PbSnSSe (Pmm2, no. 25) (under biaxial strain of -0.75% in the (001) plane) was studied in PET-OMat-S (machine-learned potential), where its average volume per atom equals 28 Å³/atom.